B8 magnesium telluride, Ti_Mg, 1 out of 36
functional: r2SCAN+rVV10
net spin magnetisation per cell: 2 μB
largest atomic spin magnetic moment: 1.663 μB

Pb₃SeTe₂(010) slab (space group C2/c), t_film = 20.2 Å
functional: mBEEF
remark: doubtful: it includes the strain energy of another functional's geometry
surface energy σ: 0.27 J/m2

CClO₂Pb (space group C2/m), Te_Cl, 1 out of 8
functional: evGW0@r2SCAN
calculated largest gap near EF: 2.367 eV
calculated occupied-unoccupied gap: 2.015 eV

HfO₄S₄TiZr₂ (space group C2)
functional: evGW0@r2SCAN
calculated band gap: 1.88 eV